Calculated properties

Q: What does r2SCAN+rVV10 give for NiSn (space group P6/mmm)?
A: The DOS near E_F (about ±0.2 eV) is 0.585 states/eV per atom.

Q: What does r2SCAN meta-GGA give for ZrTi4Mn (space group C2/m)?
A: The DOS near E_F (about ±0.2 eV) is 0.765 states/eV per atom.